First-principles data

compound  case  method  result
[Co(C<sub>2</sub>H<sub>3</sub>O<sub>2</sub>)<sub>2</sub>(H<sub>2</sub>O)<sub>4</sub>](aq)  octahedral, quartet, ligand bound by 2 carboxyl O; ligand, in any protonation state: acetate  ωB97M-V/SMD//B3LYP-D4 with no outer waters  IAO charge on Co 1.41 e; mean intrinsic atomic orbital charge per acetate ligand -0.76 e; average net charge per water ligand from IAO population analysis 0.03 e; max q<sub>IAO</sub>(H) 0.430 e; net spin population (α − β) on Co 2.79
[CoF(OH)(H<sub>2</sub>O)<sub>4</sub>](aq)  octahedral, quartet  ωB97M-V/SMD//B3LYP-D4 with no outer waters  IAO charge on Co 1.41 e; IAO-derived charge of ligand F -0.85 e; average net charge per water ligand from IAO population analysis 0.06 e; IAO partial charge of the OH ligand -0.80 e; max q<sub>IAO</sub>(H) 0.425 e; net spin population (α − β) on Co 2.78
[Co(CH<sub>3</sub>O<sub>3</sub>S)(H<sub>2</sub>O)<sub>5</sub>]⁺(aq)  octahedral, quartet, ligand bound by 1 sulfuryl O; ligand, in any protonation state: methanesulfonate  ωB97M-V/SMD//B3LYP-D4 with no outer waters  IAO charge on Co 1.43 e; intrinsic atomic orbital charge on the methanesulfonate ligand -0.78 e; average net charge per water ligand from IAO population analysis 0.07 e; max q<sub>IAO</sub>(H) 0.436 e; net spin population (α − β) on Co 2.80
aqueous [CoBr(H2O)5]⁺  octahedral, quartet  ωB97M-V/SMD//B3LYP-D4 with no outer waters  IAO charge on Co 1.38 e; IAO-derived charge of ligand Br -0.80 e; average net charge per water ligand from IAO population analysis 0.08 e; max q<sub>IAO</sub>(H) 0.433 e; net spin population (α − β) on Co 2.79
[Co(C<sub>2</sub>H<sub>2</sub>N<sub>3</sub>)(H<sub>2</sub>O)<sub>5</sub>]⁺(aq)  octahedral, quartet, ligand bound by 1 ring N; ligand, in any protonation state: 1,2,4-triazole  ωB97M-V/SMD//B3LYP-D4 with no outer waters  IAO charge on Co 1.41 e; intrinsic atomic orbital charge on the 1,2,4-triazole ligand -0.75 e; average net charge per water ligand from IAO population analysis 0.07 e; max q<sub>IAO</sub>(H) 0.434 e; net spin population (α − β) on Co 2.79
[CoCl<sub>2</sub>(OH)(H<sub>2</sub>O)<sub>2</sub>]- (solvent: water)  trigonal bipyramidal, quartet  ωB97M-V/SMD//B3LYP-D4 with no outer waters  IAO charge on Co 1.29 e; mean IAO ligand charge ⟨q(Cl)⟩ -0.80 e; average net charge per water ligand from IAO population analysis 0.04 e; IAO partial charge of the OH ligand -0.78 e; max q<sub>IAO</sub>(H) 0.429 e; net spin population (α − β) on Co 2.74
[CoF(H<sub>2</sub>O)<sub>5</sub>]2+ (solvent: water)  octahedral, singlet  ωB97M-V/SMD//B3LYP-D4 with no outer waters  IAO charge on Co 1.55 e; IAO-derived charge of ligand F -0.66 e; average net charge per water ligand from IAO population analysis 0.22 e; max q<sub>IAO</sub>(H) 0.456 e
aqueous [Co(H2PO4)(H2O)5]⁺  octahedral, quartet, ligand bound by 1 phosphoryl O, protonated at phosphoryl O ×2; ligand, in any protonation state: phosphate  ωB97M-V/SMD//B3LYP-D4 with no outer waters  IAO charge on Co 1.43 e; q<sub>IAO</sub>(H<sub>2</sub>PO<sub>4</sub> ligand) -0.78 e; average net charge per water ligand from IAO population analysis 0.07 e; max q<sub>IAO</sub>(H) 0.437 e; net spin population (α − β) on Co 2.80
[Co(C<sub>3</sub>H<sub>10</sub>N<sub>2</sub>)(H<sub>2</sub>O)<sub>4</sub>]2+ (solvent: water)  octahedral, quartet, ligand bound by 2 amine N; ligand, in any protonation state: 1,3-diaminopropane  ωB97M-V/SMD//B3LYP-D4 with no outer waters  IAO charge on Co 1.39 e; intrinsic atomic orbital charge on the 1,3-diaminopropane ligand 0.27 e; average net charge per water ligand from IAO population analysis 0.08 e; max q<sub>IAO</sub>(H) 0.433 e; net spin population (α − β) on Co 2.78
[CoF<sub>2</sub>(H<sub>2</sub>O)<sub>4</sub>]⁺(aq)  octahedral, singlet  ωB97M-V/SMD//B3LYP-D4 with no outer waters  IAO charge on Co 1.57 e; mean IAO ligand charge ⟨q(F)⟩ -0.71 e; average net charge per water ligand from IAO population analysis 0.21 e; max q<sub>IAO</sub>(H) 0.451 e
[Co(OH)(H<sub>2</sub>O)<sub>5</sub>]2+ (solvent: water)  octahedral, singlet  ωB97M-V/SMD//B3LYP-D4 with no outer waters  IAO charge on Co 1.50 e; IAO partial charge of the OH ligand -0.52 e; average net charge per water ligand from IAO population analysis 0.21 e; max q<sub>IAO</sub>(H) 0.453 e
[Co(C<sub>2</sub>H<sub>4</sub>NO<sub>2</sub>)(OH)(H<sub>2</sub>O)<sub>3</sub>](aq)  octahedral, quartet, ligand bound by 1 amine N and 1 carboxyl O; ligand, in any protonation state: glycinate  ωB97M-V/SMD//B3LYP-D4 with no outer waters  IAO charge on Co 1.37 e; intrinsic atomic orbital charge on the glycinate ligand -0.77 e; average net charge per water ligand from IAO population analysis 0.07 e; IAO partial charge of the OH ligand -0.80 e; max q<sub>IAO</sub>(H) 0.426 e; net spin population (α − β) on Co 2.76
[Co(C<sub>3</sub>H<sub>4</sub>N<sub>2</sub>)(H<sub>2</sub>O)<sub>5</sub>]2+ (solvent: water)  octahedral, quartet, ligand bound by 1 ring N, protonated at ring N; ligand, in any protonation state: imidazole  ωB97M-V/SMD//B3LYP-D4 with no outer waters  IAO charge on Co 1.42 e; intrinsic atomic orbital charge on the imidazole ligand 0.14 e; average net charge per water ligand from IAO population analysis 0.09 e; max q<sub>IAO</sub>(H) 0.434 e; net spin population (α − β) on Co 2.79
[Co(H<sub>3</sub>SiO<sub>4</sub>)<sub>2</sub>(H<sub>2</sub>O)<sub>4</sub>](aq)  octahedral, quartet, ligand bound by 2 O, protonated at O ×6; ligand, in any protonation state: silicate  ωB97M-V/SMD//B3LYP-D4 with no outer waters  IAO charge on Co 1.42 e; average IAO charge per H<sub>3</sub>SiO<sub>4</sub> ligand -0.81 e; average net charge per water ligand from IAO population analysis 0.05 e; max q<sub>IAO</sub>(H) 0.429 e; net spin population (α − β) on Co 2.79
aqueous [Co(C3H4N2)(OH)(H2O)4]²⁺  octahedral, singlet, ligand bound by 1 ring N, protonated at ring N; ligand, in any protonation state: pyrazole  ωB97M-V/SMD//B3LYP-D4 with no outer waters  IAO charge on Co 1.45 e; intrinsic atomic orbital charge on the pyrazole ligand 0.28 e; average net charge per water ligand from IAO population analysis 0.20 e; IAO partial charge of the OH ligand -0.52 e; max q<sub>IAO</sub>(H) 0.452 e
[Co(OH)<sub>3</sub>(H<sub>2</sub>O)]- (solvent: water)  distorted tetrahedral, quartet  ωB97M-V/SMD//B3LYP-D4 with no outer waters  IAO charge on Co 1.34 e; average OH ligand charge (IAO) -0.80 e; net IAO charge on the coordinated water molecule 0.07 e; max q<sub>IAO</sub>(H) 0.429 e; net spin population (α − β) on Co 2.73